DFT results

crystal, case, theory, remark, result
bromine–lanthanum neutral-atom pair in isolation, "collision: head-on, energy: CM frame, electronic state: lowest found", scalar-relativistic LDA, not checked against measurements, closest-approach distance at 1000 eV 0.687 Å; closest-approach distance at 3000 eV 0.4847 Å
isolated neutral Cs–Cs diatomic system, "collision: head-on, energy: CM frame, electronic state: lowest found", scalar-relativistic CCSD(T), not checked against measurements, closest-approach distance at 1 eV 2.965 Å; closest-approach distance at 3 eV 2.597 Å; closest-approach distance at 10 eV 2.184 Å; closest-approach distance at 30 eV 1.809 Å; closest-approach distance at 100 eV 1.404 Å; closest-approach distance at 300 eV 1.058 Å
nitrogen–titanium neutral-atom pair in isolation, "collision: head-on, energy: CM frame, electronic state: lowest found", scalar-relativistic r²SCAN, not checked against measurements, closest-approach distance at 300 eV 0.542 Å; closest-approach distance at 1000 eV 0.3445 Å; closest-approach distance at 3000 eV 0.2117 Å
an isolated pair of neutral Rh and Lu atoms, "lowest electronic state found, head-on collision, by centre-of-mass energy", scalar-relativistic LDA, not checked against measurements, closest-approach distance at 1 eV 1.624 Å; closest-approach distance at 3 eV 1.586 Å; closest-approach distance at 10 eV 1.495 Å; closest-approach distance at 30 eV 1.349 Å; closest-approach distance at 100 eV 1.137 Å; closest-approach distance at 300 eV 0.929 Å
arsenic–zirconium neutral-atom pair in isolation, "collision: head-on, energy: CM frame, electronic state: lowest found", scalar-relativistic PBE0, not checked against measurements, closest-approach distance at 1000 eV 0.618 Å; closest-approach distance at 3000 eV 0.4397 Å
yttrium–gold neutral-atom pair in isolation, "collision: head-on, energy: CM frame, electronic state: lowest found", scalar-relativistic r²SCAN, not checked against measurements, closest-approach distance at 1 eV 1.944 Å; closest-approach distance at 3 eV 1.862 Å; closest-approach distance at 10 eV 1.686 Å; closest-approach distance at 30 eV 1.464 Å; closest-approach distance at 100 eV 1.198 Å; closest-approach distance at 300 eV 0.962 Å
an isolated pair of neutral Na and Si atoms, "lowest electronic state found, head-on collision, by centre-of-mass energy", scalar-relativistic LDA, not checked against measurements, closest-approach distance at 1000 eV 0.3526 Å; closest-approach distance at 3000 eV 0.2169 Å
antimony–mercury neutral-atom pair in isolation, "collision: head-on, energy: CM frame, electronic state: lowest found", scalar-relativistic PBE0, not checked against measurements, closest-approach distance at 1000 eV 0.772 Å; closest-approach distance at 3000 eV 0.568 Å
an isolated pair of neutral Sr and Xe atoms, "lowest electronic state found, head-on collision, by centre-of-mass energy", scalar-relativistic r²SCAN, not checked against measurements, closest-approach distance at 1000 eV 0.705 Å; closest-approach distance at 3000 eV 0.4963 Å
neon–zirconium neutral-atom pair in isolation, "collision: head-on, energy: CM frame, electronic state: lowest found", scalar-relativistic MP2, not checked against measurements, closest-approach distance at 3000 eV 0.3052 Å
an isolated pair of neutral Ga and Y atoms, "lowest electronic state found, head-on collision, by centre-of-mass energy", scalar-relativistic MP2, not checked against measurements, closest-approach distance at 1 eV 2.108 Å; closest-approach distance at 3 eV 1.930 Å; closest-approach distance at 10 eV 1.647 Å; closest-approach distance at 30 eV 1.373 Å; closest-approach distance at 100 eV 1.078 Å; closest-approach distance at 300 eV 0.829 Å
an isolated pair of neutral Sc and Mn atoms, "lowest electronic state found, head-on collision, by centre-of-mass energy", scalar-relativistic Hartree-Fock, not checked against measurements, closest-approach distance at 10 eV 1.557 Å; closest-approach distance at 30 eV 1.205 Å; closest-approach distance at 100 eV 0.909 Å; closest-approach distance at 300 eV 0.696 Å; closest-approach distance at 1000 eV 0.501 Å; closest-approach distance at 3000 eV 0.3341 Å
nitrogen–germanium neutral-atom pair in isolation, "collision: head-on, energy: CM frame, electronic state: lowest found", scalar-relativistic MP2, not checked against measurements, closest-approach distance at 1000 eV 0.3838 Å; closest-approach distance at 3000 eV 0.2392 Å
silicon–yttrium neutral-atom pair in isolation, "collision: head-on, energy: CM frame, electronic state: lowest found", scalar-relativistic r²SCAN, not checked against measurements, closest-approach distance at 1000 eV 0.516 Å; closest-approach distance at 3000 eV 0.3404 Å
manganese–zinc neutral-atom pair in isolation, "collision: head-on, energy: CM frame, electronic state: lowest found", scalar-relativistic PBE0, not checked against measurements, closest-approach distance at 1 eV 2.220 Å; closest-approach distance at 3 eV 1.874 Å; closest-approach distance at 10 eV 1.543 Å; closest-approach distance at 30 eV 1.261 Å; closest-approach distance at 100 eV 0.975 Å; closest-approach distance at 300 eV 0.739 Å
cobalt–krypton neutral-atom pair in isolation, "collision: head-on, energy: CM frame, electronic state: lowest found", scalar-relativistic Hartree-Fock, not checked against measurements, closest-approach distance at 1 eV 2.614 Å; closest-approach distance at 3 eV 2.111 Å; closest-approach distance at 10 eV 1.666 Å; closest-approach distance at 30 eV 1.339 Å; closest-approach distance at 100 eV 1.031 Å; closest-approach distance at 300 eV 0.804 Å